DFT results

Task: estimate the PBEsol with the coupling to phonons result for B4GaNbTa2 (space group P3m1, No. 156).
Answer: Sommerfeld coefficient 8.53 mJ/(mol K²)